First-principles data

According to r²SCAN+rVV10, a shorted capacitor of polar (Pca21) Hf0.5Zr0.5O2 (001) between Mo(110) electrodes (8 cation planes thick, ordered alloy, bcc Mo strained to fit the film, abrupt single-domain model, polarization counted from cubic fluorite, with 1 O added for each outermost cation at its top interface, at the bottom electrode) (remark: this method missed its lab check; includes any change in the interface's bonding) has an n-type SBH difference between polarization states (away from minus toward the electrode) of 0.09 eV and an effective screening length of 0.008 Å.